Calculated properties

[LDA] antiparallel bilayer of Bi2Te3 sliding from AbCaB CbAcB to AbCaB AcBaC stacking, site letters run upward through the stack, cations lowercase and anions uppercase (remark: not checked against measurements): 2D elastic constant C11 of one layer = 58.0 N/m, 2D elastic constant C12 of one layer = 15.7 N/m
[r2SCAN+rVV10] antiparallel bilayer of Bi2Se3 sliding from AbCaB CbAcB to AbCaB AcBaC stacking, site letters run upward through the stack, cations lowercase and anions uppercase (remark: not checked against measurements): 2D elastic constant C11 of one layer = 72.4 N/m, 2D elastic constant C12 of one layer = 19.8 N/m
[LDA] antiparallel bilayer CaI2 sliding from AbC AcB to AbC BaC stacking, site letters run upward through the stack, cations lowercase and anions uppercase (remark: not checked against measurements): 2D elastic constant C11 of one layer = 20.3 N/m, 2D elastic constant C12 of one layer = 4.3 N/m
[LDA] bilayer of MoSiGeN4 (N-Si-N-Mo-N-Ge-N from the bottom) on MoSiGeN4 (N-Ge-N-Mo-N-Si-N from the bottom) sliding from AbBcBbA BcCaCcB to AbBcBbA CaAbAaC stacking, site letters run upward through the stack, cations lowercase and anions uppercase (remark: not checked against measurements): 2D elastic constant C11 of one layer = 512.5 N/m, 2D elastic constant C12 of one layer = 159.6 N/m